Within DFT-HSE06, a nearest-neighbor Nb<sub>Hf</sub>–Y<sub>Hf</sub> pair in m-HfO<sub>2</sub> (charge +1, spin 1/2, about C1 symmetry, nucleus: O with 1 Nb at 1.88 Å, 1 Hf at 2.20 Å and 1 Y at 2.23 Å, 2.88 Å from the atom with the most spin) is found to have a ¹⁷O HFC principal value A<sub>ii</sub> (lowest in magnitude) of -0.30 MHz, an intermediate-magnitude principal value of the ¹⁷O hyperfine tensor of -0.58 MHz, a largest-magnitude principal value of the ¹⁷O hyperfine tensor of -10.3 MHz and an A<sub>iso</sub>^core(¹⁷O) of 2.65 MHz.

The Os<sub>Zr</sub> defect in monoclinic ZrO<sub>2</sub> (charge +3, spin 1/2, about C1 symmetry, nucleus: O with 1 Os at 1.94 Å and 3 Zr at 2.25 to 2.41 Å, 1.94 Å from the atom with the most spin) was studied in DFT-HSE06, where its ¹⁷O HFC principal value A<sub>ii</sub> (lowest in magnitude) equals 4.28 MHz, its intermediate-magnitude principal value of the ¹⁷O hyperfine tensor equals 9.36 MHz, its largest-magnitude principal value of the ¹⁷O hyperfine tensor equals -24.3 MHz and its A<sub>iso</sub>^core(¹⁷O) equals 5.80 MHz.

A nearest-neighbor Zr<sub>Al</sub>–H<sub>i</sub> pair in alpha-Al<sub>2</sub>O<sub>3</sub> (charge +1, spin 1/2, about C1 symmetry, nucleus: O with 3 Al at 1.85 to 1.98 Å, 1 Zr at 2.01 Å and 1 H at 2.07 Å, 2.07 Å from the atom with the most spin, mean of 2 alike) was studied in DFT-HSE06 (remark: this charge is never the stable one), where its ¹⁷O HFC principal value A<sub>ii</sub> (lowest in magnitude) equals 0.02 MHz, its intermediate-magnitude principal value of the ¹⁷O hyperfine tensor equals 0.13 MHz, its largest-magnitude principal value of the ¹⁷O hyperfine tensor equals -21.4 MHz and its A<sub>iso</sub>^core(¹⁷O) equals 5.10 MHz.